With transition-state theory on ωB97M-V//r2SCAN+rVV10, we obtain for the reaction Ru(PhEt)(Et-chd·H)* + H2 → Ru(Et-chd·H)(H2)* + PhEt on amorphous SiO2 slab with a coverage of 4.1 OH nm⁻², holding the O-Ru(PhEt)(Et-chd·H)* complex from addition of Ru(PhEt)(Et-chd) to O-H* (1.45 nm² cell, gas at 10 Pa) (remark: not checked against measurements; a lower path may exist; from a constrained structure, not a true saddle; one patch of a glass that a learned potential made; the precursor's own reaction is doubtful; the slab has a lower form; with estimated vibrations) a base-10 logarithm of the unimolecular rate constant from the adsorbed state in s⁻¹ at 250 °C of -9.1.
Calculations on the reaction O-[C3H9Si]* + MoO2Cl2 → O-MoOCl2(O[C3H9Si])* at a full inhibitor layer of hexamethyldisilazane (bound by SiMe3(NHSiMe3) + H* → SiC3H9* + SiC3H11N; 2.7 per nm²) on amorphous Al2O3 with 7.2 OH per 100 Å² of surface (1.11 nm² cell, gas at 10 Pa) with transition-state theory on optB88-vdW//r2SCAN+rVV10 (remark: not checked against measurements; one patch of a glass that a learned potential made; the slab has a lower form; with estimated vibrations) yield a base-10 logarithm of the unimolecular rate constant from the adsorbed state in s⁻¹ at 400 °C of 2.5.
With transition-state theory on optB88-vdW//r2SCAN+rVV10, we obtain for the reaction [C8H17S]* + HfCp(NMe2)3 → NMe2* + [C8H17S]Hf(C5H5)(NMe2)2 (HfCp(NMe2)3 = (cyclopentadienyl)tris(dimethylamido)hafnium) at a full inhibitor layer of 1-octanethiol (bound by OctSH → C8H17S* + ½ H2; 6.1 per nm²), less one molecule per cell, on bare Cu(111) (1.48 nm² cell, gas at 10 Pa) (remark: not checked against measurements; a lower path may exist; from a constrained structure, not a true saddle; with estimated vibrations) a base-10 logarithm of the unimolecular rate constant from the adsorbed state in s⁻¹ at 250 °C of -49.5.
With transition-state theory on optB88-vdW//r2SCAN+rVV10, we obtain for the reaction Ru(acac)2(CO)2 → Ru(acac)(CO)2* + acac* (Ru(acac)2(CO)2 = bis(acetylacetonato)dicarbonylruthenium) on bare (0001) face of ruthenium (1.57 nm² cell, gas at 10 Pa) (remark: r2SCAN+rVV10 missed its lab check on sticking probabilities; a higher saddle may lie on the way; crowded by its periodic images; the adsorbed molecule has a nearly broken bond; with estimated vibrations) a base-10 logarithm of the unimolecular rate constant from the adsorbed state in s⁻¹ at 250 °C of 6.2.
With transition-state theory on ωB97M-V//r2SCAN+rVV10, we obtain for the reaction N-H* + Ru(tmm)(CO)3 → N-Ru(CO)3(tmm·H)* (Ru(tmm)(CO)3 = tricarbonyl(trimethylenemethane)ruthenium) at a full inhibitor layer of benzoic acid (bound by PhCOOH + NH2* → C7H5O2* + NH3; 4.3 per nm²), less one molecule per cell, on a-Si3N4 with 4.3 NH2/nm² and 4.3 NH/nm² (1.16 nm² cell, gas at 10 Pa) (remark: not checked against measurements; from a constrained structure, not a true saddle; its edge-sharing tetrahedra may be unusually reactive; one patch of a glass that a learned potential made; the slab has a lower form; the true top may be higher; with estimated vibrations) a base-10 logarithm of the unimolecular rate constant from the adsorbed state in s⁻¹ at 250 °C of -12.5.
Calculations on the reaction [C2H6N]* + RuCp2 → C5H5* + [C2H6N]Ru(C5H5) (RuCp2 = bis(cyclopentadienyl)ruthenium) at a full inhibitor layer of bis(dimethylamino)dimethylsilane (bound by SiMe2(NMe2)2 → SiC4H12N* + C2H6N*; 1.1 per nm²), less one molecule per cell, on pristine TiN(100) (1.78 nm² cell, gas at 10 Pa) with transition-state theory on optB88-vdW//r2SCAN+rVV10 (remark: not checked against measurements; from a constrained structure, not a true saddle; with estimated vibrations) yield a base-10 logarithm of the unimolecular rate constant from the adsorbed state in s⁻¹ at 250 °C of -26.9.
Calculations on the reaction HfCp(NMe2)3 → Hf(C5H5)(NMe2)2* + NMe2* (HfCp(NMe2)3 = (cyclopentadienyl)tris(dimethylamido)hafnium) at a full inhibitor layer of C6H6 (bound by C6H6 → C6H5* + ½ H2; 2.7 per nm²) on bare (110) face of tungsten (1.48 nm² cell, gas at 10 Pa) with transition-state theory on optB88-vdW//r2SCAN+rVV10 (remark: not checked against measurements; from a constrained structure, not a true saddle; the inhibitors move aside, over an unknown barrier; with estimated vibrations) yield a base-10 logarithm of the unimolecular rate constant from the adsorbed state in s⁻¹ at 250 °C of -19.9.
Calculations on the reaction [C4H9S]* + Hf(NMe2)4 → NMe2* + [C4H9S]Hf(NMe2)3 (Hf(NMe2)4 = tetrakis(dimethylamido)hafnium) at a full inhibitor layer of butanethiol (bound by BuSH + OH* → C4H9S* + H2O; 3.3 per nm²), less one molecule per cell, on amorphous HfO2 with 6.7 OH per 100 Å² of surface (1.19 nm² cell, gas at 10 Pa) with transition-state theory on rev-vdW-DF2//r2SCAN+rVV10 (remark: not checked against measurements; from a constrained structure, not a true saddle; one patch of a glass that a learned potential made; the products lie above the transition state; the top may be a constrained point on the way into the layer; with estimated vibrations) yield a base-10 logarithm of the unimolecular rate constant from the adsorbed state in s⁻¹ at 250 °C of 10.3.
Calculations on the reaction MeSH → SMe* + H* (by S-H scission; MeSH = methanethiol) on bare Mo(110) (1.12 nm² cell, gas at 10 Pa) with transition-state theory on optB88-vdW//r2SCAN+rVV10 (remark: r2SCAN+rVV10 missed its lab check on sticking probabilities; with estimated vibrations) yield a base-10 logarithm of the unimolecular rate constant from the adsorbed state in s⁻¹ at 250 °C of 11.7.
Calculations on the reaction [C5H7O2]* + Hf(NMe2)4 → NMe2* + [C5H7O2]Hf(NMe2)3* (Hf(NMe2)4 = tetrakis(dimethylamido)hafnium) at a full inhibitor layer of acetylacetone (enol) (bound by Hacac → C5H7O2* + ½ H2; 2.7 per nm²) on bare Co(0001) (1.47 nm² cell, gas at 10 Pa) with transition-state theory on optB88-vdW//r2SCAN+rVV10 (remark: not checked against measurements; a higher saddle may lie on the way; an unconfirmed saddle; with estimated vibrations) yield a base-10 logarithm of the unimolecular rate constant from the adsorbed state in s⁻¹ at 250 °C of -12.8.
Calculations on the reaction Si-H* + SiH3Cl → Si-SiH3* + HCl on Si(100)-(2×1):H with one H per dimer atom (1.18 nm² cell, gas at 10 Pa) with transition-state theory on rev-vdW-DF2//r2SCAN+rVV10 (remark: this method missed its lab check on sticking probabilities; with estimated vibrations) yield a base-10 logarithm of the unimolecular rate constant from the adsorbed state in s⁻¹ at 250 °C of -3.2.